{"compound": "rhombohedral Sr2SbI", "space_group": "R-3m, no. 166", "method": "HSE06 hybrid DFT", "calculated direct band gap [eV]": 2.02}
{"compound": "ThPtZn", "space_group": "Pnma", "method": "DFT (PBEsol)", "mean atomic volume [Å3/atom]": 20.2}
{"compound": "tetragonal ThNi2Si2", "space_group": "I4/mmm, no. 139", "method": "DFT (PBE)", "calculated E_g [eV]": 0.00}
{"compound": "monoclinic CuAuO2", "space_group": "C2/m, no. 12", "method": "r2SCAN meta-GGA", "formation energy per atom [eV/atom]": -0.46}
{"compound": "orthorhombic Ca3Sb2", "space_group": "Pnma, no. 62", "method": "r2SCAN+rVV10", "calculated E_g [eV]": 1.01}
{"compound": "monoclinic PtRhF5", "space_group": "C2/c, no. 15", "method": "r2SCAN meta-GGA", "mass density [g/cm³]": 6.44, "E_hull (compound itself excluded from the hull) [meV per atom]": 46, "cohesive energy [eV/atom]": 3.72}
{"compound": "GaInAsSb structure under an imposed strain of −2%", "method": "VASP (mBJ)", "common logarithm of the Auger coefficient for the direct eeh process [cm⁶/s]": -25.65, "log10 of the direct Auger recombination coefficient for holes [cm⁶/s]": -27.75, "height of the lowest side valley (X or L) [eV]": 0.168}
{"compound": "hexagonal YbB2", "space_group": "P6/mmm, no. 191", "system": "(11-20) slab", "method": "DFT (PBE)", "surface energy [J/m²]": 1.70}
{"compound": "Li3AuTe2", "space_group": "Ibam", "method": "r2SCAN meta-GGA", "mean atomic volume [Å3/atom]": 22.9}
{"compound": "rhombohedral SrTaN2", "space_group": "R-3m, no. 166", "method": "DFT (PBE)", "mass density [g/cm³]": 9.23, "E_hull (compound itself excluded from the hull) [meV per atom]": 135, "cohesive energy [eV/atom]": 6.08, "density of states at the Fermi energy [per eV per atom]": 0.35}
{"compound": "tetragonal La3Fe2Si2P", "space_group": "I4/mmm, no. 139", "method": "r2SCAN meta-GGA", "mean atomic volume [Å3/atom]": 23.3}
{"compound": "Si: silicon with 2 As added and 3 Si removed, structure 488c4a", "method": "Our DFT code (PBEsol)", "energy change from the start [eV]": 0.57}
{"compound": "monoclinic Pb2PdCl6", "space_group": "C2/m, no. 12", "method": "r2SCAN meta-GGA", "formation energy per atom [eV/atom]": -1.12}
{"compound": "monoclinic RbAcTiO4", "space_group": "P21/c, no. 14", "method": "r2SCAN meta-GGA", "calculated direct band gap [eV]": 5.05}
{"compound": "monoclinic K7Bi9O24", "space_group": "Pm, no. 6", "system": "treated as non-magnetic", "method": "r2SCAN meta-GGA", "mass density [g/cm³]": 7.10, "cohesive energy [eV/atom]": 3.63, "density of states at the Fermi energy [per eV per atom]": 0.059}
{"compound": "BaMg4Si3", "space_group": "P4/mmm", "method": "r2SCAN meta-GGA", "formation energy per atom [eV/atom]": -0.34}